crystal & system & functional & remark & result \\
\hline
few-layer WSe$_{2}$ (N = 4) with AbA BaB AbA BaB stacking order & anion positions in capital letters, lowest atomic plane first & r2SCAN+rVV10 & not checked against measurements & difference in mean electrostatic potential at the atomic sites (layer 2 minus layer 1, counted from the bottom) 7.3 mV; transferred electron density Δn from layer 1 (lower) to layer 2 (upper) -0.09 ×10¹² cm⁻²; difference in mean electrostatic potential at the atomic sites (layer 3 minus layer 2, counted from the bottom) 0.0 mV; transferred electron density Δn from layer 2 (lower) to layer 3 (upper) 0.00 ×10¹² cm⁻²; difference in mean electrostatic potential at the atomic sites (layer 4 minus layer 3, counted from the bottom) -7.3 mV; transferred electron density Δn from layer 3 (lower) to layer 4 (upper) 0.09 ×10¹² cm⁻² \\
5-layer stack of BN in Ab Ca Ac Ca Ac stacking & anion positions in capital letters, lowest atomic plane first & rev-vdW-DF2 & not checked against measurements & difference in mean electrostatic potential at the atomic sites (layer 2 minus layer 1, counted from the bottom) -105.1 mV; difference in mean electrostatic potential at the atomic sites (layer 3 minus layer 2, counted from the bottom) -0.7 mV; difference in mean electrostatic potential at the atomic sites (layer 4 minus layer 3, counted from the bottom) -1.5 mV; difference in mean electrostatic potential at the atomic sites (layer 5 minus layer 4, counted from the bottom) -28.7 mV \\
3L-WS$_{2}$ with AbA/BaB/AbA stacking order & anion positions in capital letters, lowest atomic plane first & rev-vdW-DF2 & not checked against measurements & difference in mean electrostatic potential at the atomic sites (layer 2 minus layer 1, counted from the bottom) 8.0 mV; difference in mean electrostatic potential at the atomic sites (layer 3 minus layer 2, counted from the bottom) -8.0 mV \\
5-layer stack of MoS2 in AbA BcB AbA BaB CbC stacking & anion positions in capital letters, lowest atomic plane first & optB86b-vdW & not checked against measurements & difference in mean electrostatic potential at the atomic sites (layer 2 minus layer 1, counted from the bottom) -48.6 mV; difference in mean electrostatic potential at the atomic sites (layer 3 minus layer 2, counted from the bottom) 56.3 mV; difference in mean electrostatic potential at the atomic sites (layer 4 minus layer 3, counted from the bottom) 1.2 mV; difference in mean electrostatic potential at the atomic sites (layer 5 minus layer 4, counted from the bottom) 50.3 mV \\